PET-OMAD-S (machine-learned potential) gives Si2GeSn (Cm) (-1.5% uniaxial strain along [010]) a wavenumber of the lowest-lying optical phonon at the Brillouin zone centre (negative if imaginary) of 36.82 cm⁻¹.

r2SCAN predicts that Ni2In (#227) (constrained to the Cu2In lattice) has a magnetic moment per atom of 0.20 μB per atom.